Calculated properties

When the gas-phase reaction PH2(OtBu) → PH + tBuOH is calculated with ωB97M(2)//PBE0-D3(BJ) (remark: not checked against measurements), the ΔH_rxn at 298 K is 213.6 kJ/mol.